DFT results

According to PBEsol, Rb3VSe4 (space group I-43m) has an average electron effective mass of 1.04 m_e. According to r2SCAN+D3(BJ)-ATM, CaSiF6 (space group R-3) has an average electron effective mass of 0.58 m_e. At the PBEsol+D3(BJ) level, orthorhombic I₃F (space group Cmc2₁, No. 36) shows an average electron effective mass of 0.26 m_e. At the r2SCAN level, rhombohedral Zn₄Mg₃O₇ (space group R3m, No. 160) shows an average electron effective mass of 0.29 m_e. According to optPBE-vdW, trigonal W₃S₅Se (space group P3m1, No. 156) has an average electron effective mass of 0.47 m_e. According to r2SCAN+D3(BJ)-ATM, RbCa2TaO5 (space group Immm) has an average electron effective mass of 1.06 m_e. At the PBEsol level, LiScAuAl (space group F-43m) shows an average electron effective mass of 0.82 m_e. According to LDA, tetragonal NaK₂SbO₄ (space group I4̄, No. 82) has an average electron effective mass of 0.47 m_e. At the r2SCAN level, rhombohedral CdYNS (space group R3̄m, No. 166) shows an average electron effective mass of 0.24 m_e. At the r2SCAN level, tetragonal Mn₂Cd₃SeTe₄ (space group I4̄m2, No. 119) (remark: not the ground state) shows an average electron effective mass of 0.09 m_e. According to TASK, orthorhombic Zn₂CdMgSe₄ (space group Pmm2, No. 25) has an average electron effective mass of 0.19 m_e. At the r2SCAN level, monoclinic Pb₂BaO₃ (space group C2/c, No. 15) shows an average electron effective mass of 0.76 m_e. According to r2SCAN+D3(BJ), Zn2SeCl2 (space group P-3m1) has an average electron effective mass of 0.30 m_e. At the rVV10 level, rhombohedral Pb₂TeBr₂ (space group R3̄m, No. 166) shows an average electron effective mass of 0.22 m_e. At the optPBE-vdW level, CaInAlCl6 (space group P312) shows an average electron effective mass of 0.84 m_e. According to PBEsol, monoclinic WInN₃ (space group P2₁/m, No. 11) (remark: doubtful) has an average electron effective mass of 0.93 m_e. At the PBEsol level, tetragonal HgBeS₂ (space group I4̄2d, No. 122) shows an average electron effective mass of 0.21 m_e. At the LDA level, hexagonal CdMgSSe (space group P6₃mc, No. 186) shows an average electron effective mass of 0.13 m_e. At the HLE16 level, Be4CdZn3Se8 (space group P3m1) shows an average electron effective mass of 0.26 m_e. According to PBEsol, K2TiBr4Cl2 (space group I4/mmm) (remark: doubtful) has an average electron effective mass of 1.60 m_e. According to MS1, rhombohedral CsIBr₂ (cesium dibromoiodide) (space group R3̄m, No. 166) has an average electron effective mass of 1.01 m_e. According to PBEsol, trigonal Zn₂Hg₃CdS₆ (space group P3m1, No. 156) (remark: doubtful: the gap is so narrow that the bands may be inverted) has an average electron effective mass of 0.04 m_e. According to PBEsol+D3(BJ), trigonal BaLi₂Se₂ (space group P3̄m1, No. 164) (remark: doubtful) has an average electron effective mass of 0.59 m_e. According to r2SCAN, InGa2Al2P5 (space group R3m) has an average electron effective mass of 0.39 m_e.